r2SCAN meta-GGA gives rhombohedral CaO6RhSr3 in R-3c a magnetic polarization J of 0.075 T.
r2SCAN meta-GGA gives orthorhombic CaNiSn2 in Cmcm a density of states at the Fermi energy including spin-orbit interaction of 0.33 per eV per atom.
r2SCAN meta-GGA predicts that cubic AlLiPtSc in F-43m has an interband part of Im ε(ω) at a photon energy of 0.5 eV of 19, an interband part of Im ε(ω) at a photon energy of 0.75 eV of 7.0, an interband part of Im ε(ω) at a photon energy of 1 eV of 4.0, an interband part of Im ε(ω) at a photon energy of 1.25 eV of 2.8, an interband part of Im ε(ω) at a photon energy of 1.5 eV of 2.2 and an interband part of Im ε(ω) at a photon energy of 2 eV of 2.3.
r²SCAN+rVV10 predicts that triclinic C16H14CuIN2S3 in P-1 has a H–C nearest-neighbor distance of 1.08 Å, a N–C nearest-neighbor distance of 1.34 Å, a nearest-neighbour spacing d(C–C) of 1.37 Å, a C–S nearest-neighbor distance of 1.71 Å, a N–Cu nearest-neighbor distance of 1.98 Å and a Cu–I nearest-neighbor distance of 2.61 Å.
r2SCAN meta-GGA gives BaCu3Ga in Imma a formation energy of -0.14 eV per atom.
r2SCAN meta-GGA gives hexagonal Ge2Mg3PtY3 in P-62m a CIELAB lightness of 73, a CIE a* of 8, a b* value of -5 and a colour coordinate C* (CIELAB) of 10.
HSE06 hybrid DFT predicts that trigonal O8P2Rb2Ti in P-3 has a theoretical energy gap of 4.54 eV.
r²SCAN+rVV10 shifted to the HSE06 gap predicts that orthorhombic Br2Cu2P8Se3 in Pbcm has an index of refraction along a at a wavelength of 589 nm of 2.82, a refractive index nb at 589 nm of 2.74 and a nc(589 nm) of 2.91.